Task: estimate the GGA-PBE result for Nb5MoC3N3 (P3m1) (-1.5% biaxial strain in the (0001) plane).
Answer: average DOS within approximately ±0.4 eV of the Fermi level 0.409 states/eV per atom, strain energy per atom 10.33 meV/atom and mean in-plane stress σ_∥ (positive = tensile) -10.16 GPa

Q: What does vdW-DF-cx give for Co9Ta2Ti (P-3m1, #164)?
A: The average DOS within approximately ±0.4 eV of the Fermi level is 1.224 states/eV per atom.

Q: What does r²SCAN give for ZrNb5CN5 (P3m1) (+3% uniaxial strain along [11-20], other dimensions held)?
A: The average DOS within approximately ±0.4 eV of the Fermi level is 0.269 states/eV per atom, the strain energy per atom is 15.66 meV/atom and the axial stress under uniaxial loading (tensile positive) is 15.50 GPa.

Q: What does optB88-vdW give for Ge5S3Se7 (P3m1)?
A: The average DOS within approximately ±0.4 eV of the Fermi level is 0.346 states/eV per atom.

Task: estimate the GGA-PBEsol result for HfMo4N6Zr (P312, #149) (-0.5% (0001) biaxial strain).
Answer: average DOS within approximately ±0.4 eV of the Fermi level 0.310 states/eV per atom, strain energy per atom 1.069 meV/atom and mean in-plane stress σ_∥ (positive = tensile) -3.296 GPa

Task: estimate the GGA-PBEsol result for Al5Ta (R-3c, #167) (+0.75% uniaxial deformation along [0001]).
Answer: average DOS within approximately ±0.4 eV of the Fermi level 0.282 states/eV per atom and axial stress under uniaxial loading (tensile positive) 1.789 GPa

Task: estimate the PBE+D3(BJ) result for TaW2MoS8 (P3m1) (+3% uniaxial strain along [1-100], other dimensions held).
Answer: average DOS within approximately ±0.4 eV of the Fermi level 0.174 states/eV per atom, strain energy per atom 10.67 meV/atom and axial stress under uniaxial loading (tensile positive) 6.404 GPa

Task: estimate the GGA-PBEsol result for TiNi4As2 (P42/mnm) (+3% uniaxial strain along [110]).
Answer: average DOS within approximately ±0.4 eV of the Fermi level 0.823 states/eV per atom, strain energy per atom 5.466 meV/atom and axial stress under uniaxial loading (tensile positive) 4.586 GPa